Formula, Space group, Theory, Remark, Surface energy γ [J/m²]
BCLi (0001) surface, P6_3/mmc, r²SCAN, may be polar, 2.09
Cs5Ge2S6Te (010) surface, P2_1/c, r²SCAN, -, 0.15